Relaxed structures from a DFT study of these cases:
- atomic S on the Mo(111) surface; 1.9 S atoms/nm²
- subsurface interstitial S under the Mo(111) surface; 1.9 S atoms/nm²
- inward diffusion of S at the Mo(111) surface; 1.9 S atoms/nm²
- outward diffusion of S at the Mo(111) surface; 1.9 S atoms/nm²
- the transition state for diffusion of S into the Mo(111) surface; 1.9 S atoms/nm²

They can include metastable forms, forms that only their symmetry keeps from distorting, and reference structures, such as a clean host or a free molecule. Many lattices were held, and may come from another functional. Learned potentials proposed many of the starting structures, and made any amorphous part.

A slab (36 Mo and 1 S atoms), relaxed in rev-vdW-DF2 with the first 9 atoms held:
37
Lattice="7.7127 0 0 -3.8564 6.6794 0 0 0 23.5" pbc="T T F"
Mo 2.571 0 5.5
Mo -1.286 2.227 5.5
Mo 2.571 4.453 5.5
Mo 5.142 0 6.409
Mo 1.286 2.227 6.409
Mo -2.571 4.453 6.409
Mo 0 0 7.318
Mo 3.856 2.227 7.318
Mo 0 4.453 7.318
Mo 2.57 0 8.071
Mo -1.286 2.226 8.074
Mo 2.571 4.453 8.071
Mo 1.287 2.226 9.054
Mo 5.14 4.454 9.054
Mo 1.284 6.677 9.051
Mo 3.852 2.228 9.961
Mo 0.003 4.458 9.961
Mo -3.853 6.677 9.961
Mo 2.574 0.002 10.885
Mo 6.427 2.225 10.875
Mo 2.571 4.456 10.885
Mo 5.146 0.008 11.806
Mo 1.277 2.227 11.798
Mo -2.567 4.446 11.798
Mo 7.698 0.004 12.716
Mo 3.868 2.216 12.716
Mo -0.002 4.45 12.708
Mo 2.562 0.023 13.666
Mo -1.272 2.25 13.695
Mo 2.595 4.456 13.666
Mo 1.323 2.253 14.423
Mo -2.567 4.499 14.423
Mo 1.223 6.572 14.472
Mo 0.032 0.011 15.184
Mo 3.85 2.261 15.184
Mo -0.005 4.445 15.18
S 5.996 1.482 16.128

A slab (36 Mo and 1 S atoms), relaxed in rev-vdW-DF2 with the first 9 atoms held:
37
Lattice="7.7127 0 0 -3.8564 6.6794 0 0 0 23.5" pbc="T T F"
Mo 2.571 0 5.5
Mo -1.286 2.227 5.5
Mo 2.571 4.453 5.5
Mo 5.142 0 6.409
Mo 1.286 2.227 6.409
Mo -2.571 4.453 6.409
Mo 0 0 7.318
Mo 3.856 2.227 7.318
Mo 0 4.453 7.318
Mo -1.284 2.229 8.057
Mo 2.569 4.452 8.08
Mo -1.285 6.677 8.08
Mo 5.145 0.005 9.067
Mo 1.285 2.225 9.053
Mo 5.141 4.452 9.053
Mo 3.841 2.221 9.968
Mo 0.007 4.464 9.973
Mo 3.859 6.663 9.968
Mo -1.272 2.25 10.807
Mo 2.569 4.443 10.899
Mo -1.293 6.673 10.899
Mo 1.326 2.229 11.801
Mo -2.589 4.489 11.801
Mo 1.239 6.599 11.805
Mo 0.011 0.004 12.785
Mo 3.855 2.238 12.785
Mo -0.038 4.387 12.809
S 6.242 1.904 13.052
Mo 2.546 4.444 13.676
Mo -1.28 6.654 13.676
Mo 1.352 2.206 14.477
Mo 5.09 4.5 14.476
Mo 1.269 6.651 14.466
Mo 3.776 2.237 15.31
Mo -1.248 2.293 15.264
Mo 0.059 4.555 15.319
Mo -3.808 6.616 15.309

A slab (36 Mo and 1 S atoms), relaxed in rev-vdW-DF2 with the first 9 atoms held:
37
Lattice="7.7127 0 0 -3.8564 6.6794 0 0 0 23.5" pbc="T T F"
Mo 2.571 0 5.5
Mo -1.286 2.227 5.5
Mo 2.571 4.453 5.5
Mo 5.142 0 6.409
Mo 1.286 2.227 6.409
Mo -2.571 4.453 6.409
Mo 0 0 7.318
Mo 3.856 2.227 7.318
Mo 0 4.453 7.318
Mo -1.283 2.227 8.08
Mo 2.568 4.453 8.057
Mo -1.283 6.678 8.08
Mo 5.143 0 9.053
Mo 1.287 2.227 9.053
Mo 5.136 4.453 9.066
Mo 0.013 0.011 9.969
Mo 3.869 2.216 9.968
Mo -0.014 4.453 9.972
Mo 2.544 4.453 10.809
Mo 2.58 0.004 10.899
Mo -1.276 2.222 10.899
Mo 5.119 0.031 11.801
Mo 1.262 2.195 11.801
Mo -2.481 4.453 11.804
Mo 7.705 0.005 12.783
Mo 3.849 2.22 12.784
Mo 0.071 4.453 12.804
S 2.94 4.452 13.058
Mo -1.268 2.24 13.675
Mo -1.268 6.665 13.675
Mo 5.126 0.062 14.473
Mo 1.27 2.163 14.473
Mo -2.536 4.452 14.468
Mo 0.03 0.074 15.309
Mo 3.887 2.151 15.309
Mo -0.112 4.453 15.314
Mo 2.506 4.452 15.276

A slab (36 Mo and 1 S atoms), relaxed in rev-vdW-DF2 with the first 9 atoms held:
37
Lattice="7.7127 0 0 -3.8564 6.6794 0 0 0 23.5" pbc="T T F"
Mo 2.571 0 5.5
Mo -1.286 2.227 5.5
Mo 2.571 4.453 5.5
Mo 5.142 0 6.409
Mo 1.286 2.227 6.409
Mo -2.571 4.453 6.409
Mo 0 0 7.318
Mo 3.856 2.227 7.318
Mo 0 4.453 7.318
Mo 6.41 2.197 8.034
Mo 2.567 4.439 8.076
Mo -1.296 6.669 8.075
Mo 5.183 0.072 8.973
Mo 1.333 2.193 9.093
Mo 5.089 4.477 9.093
Mo -0.175 4.151 9.825
Mo 0.048 0.075 10.083
Mo 3.898 2.306 10.084
S 0.759 5.768 10.932
Mo 2.552 0.14 11.025
Mo 2.701 4.506 11.025
Mo -1.265 2.262 11.052
Mo 1.34 2.336 11.988
Mo -2.503 4.555 11.988
Mo 5.369 0.392 12.486
Mo 0.167 0.149 12.967
Mo 3.903 2.445 12.966
Mo 0.096 4.618 12.973
Mo 2.729 0.196 13.97
Mo -1.162 2.441 14.047
Mo 2.661 4.687 13.97
Mo 1.398 2.41 14.666
Mo -2.468 4.642 14.666
Mo 5.268 0.218 14.92
Mo 0.224 0.186 15.438
Mo 3.906 2.513 15.438
Mo 0.079 4.59 15.413

A slab (36 Mo and 1 S atoms), relaxed in rev-vdW-DF2 with the first 9 atoms held:
37
Lattice="7.7127 0 0 -3.8564 6.6794 0 0 0 23.5" pbc="T T F"
Mo 2.571 0 5.5
Mo -1.286 2.227 5.5
Mo 2.571 4.453 5.5
Mo 5.142 0 6.409
Mo 1.286 2.227 6.409
Mo -2.571 4.453 6.409
Mo 0 0 7.318
Mo 3.856 2.227 7.318
Mo 0 4.453 7.318
Mo 2.573 0 8.081
Mo 6.428 2.222 8.078
Mo 2.572 4.457 8.078
Mo 5.146 0 9.089
Mo 1.283 2.229 9.057
Mo 5.139 4.451 9.057
Mo 0.011 0 9.989
Mo 3.849 2.241 9.952
Mo -0.008 4.438 9.952
Mo 2.566 0 10.846
Mo 6.423 2.213 10.893
Mo 2.567 4.467 10.893
Mo 5.156 0 11.823
Mo 1.261 2.234 11.8
Mo 5.117 4.445 11.8
Mo 3.843 2.213 12.657
Mo -0.013 4.467 12.657
Mo 0.006 0 12.766
Mo 2.581 0 13.478
Mo 6.398 2.246 13.669
Mo 2.541 4.433 13.669
Mo 1.206 2.27 14.497
Mo 5.063 4.41 14.497
Mo 6.479 -0.001 15.067
Mo 3.872 2.003 15.1
Mo 0.015 4.675 15.1
Mo 1.385 0 15.642
S 4.417 0 16.414

A slab (36 Mo and 1 S atoms), relaxed in rev-vdW-DF2 with the first 9 atoms held:
37
Lattice="7.7127 0 0 -3.8564 6.6794 0 0 0 23.5" pbc="T T F"
Mo 2.571 0 5.5
Mo -1.286 2.227 5.5
Mo 2.571 4.453 5.5
Mo 5.142 0 6.409
Mo 1.286 2.227 6.409
Mo -2.571 4.453 6.409
Mo 0 0 7.318
Mo 3.856 2.227 7.318
Mo 0 4.453 7.318
Mo 2.572 0.001 8.082
Mo 6.425 2.226 8.078
Mo 2.572 4.452 8.086
Mo 5.134 0.012 9.057
Mo 1.279 2.222 9.063
Mo -2.563 4.457 9.059
Mo 0.005 0.008 9.961
Mo 3.856 2.222 9.972
Mo -0.009 4.446 9.964
Mo 2.57 4.458 10.834
Mo 2.572 0.003 10.908
Mo 6.424 2.231 10.921
Mo 5.143 0.003 11.807
Mo 1.289 2.228 11.814
Mo 5.139 4.452 11.804
Mo 7.7 0.005 12.724
Mo 3.863 2.21 12.742
Mo -0.008 4.471 12.726
Mo 2.558 4.457 13.486
Mo 2.541 -0.001 13.638
Mo -1.228 2.224 13.682
Mo 1.298 2.194 14.462
Mo 5.149 4.429 14.464
Mo 1.268 6.676 14.511
Mo 0.122 4.481 15.236
Mo 3.807 6.569 15.241
S 4.306 2.186 15.265
Mo 2.718 4.228 15.854

A slab (36 Mo and 1 S atoms), relaxed in rev-vdW-DF2 with the first 9 atoms held:
37
Lattice="7.7127 0 0 -3.8564 6.6794 0 0 0 23.5" pbc="T T F"
Mo 2.571 0 5.5
Mo -1.286 2.227 5.5
Mo 2.571 4.453 5.5
Mo 5.142 0 6.409
Mo 1.286 2.227 6.409
Mo -2.571 4.453 6.409
Mo 0 0 7.318
Mo 3.856 2.227 7.318
Mo 0 4.453 7.318
Mo 2.573 0.004 8.088
Mo -1.287 2.229 8.078
Mo 2.574 4.453 8.078
Mo 1.277 2.228 9.067
Mo 5.14 4.45 9.063
Mo 1.291 6.673 9.068
Mo 7.697 0.005 9.964
Mo 3.865 2.241 9.972
Mo 0.012 4.443 9.964
Mo -1.325 6.612 10.83
Mo -1.271 2.245 10.908
Mo 2.579 4.475 10.909
Mo 5.137 0.026 11.802
Mo 1.31 2.235 11.801
Mo 5.137 4.445 11.795
S 3.681 1.924 12.446
Mo 7.708 0.005 12.719
Mo 0.006 4.452 12.719
Mo 2.574 0.006 13.56
Mo -1.277 2.241 13.688
Mo 2.578 4.468 13.688
Mo 1.176 2.268 14.495
Mo -2.535 4.516 14.473
Mo 1.376 6.606 14.495
Mo 3.848 2.213 14.764
Mo 0.084 0.007 15.268
Mo -0.037 4.529 15.268
Mo 2.628 0.1 15.987
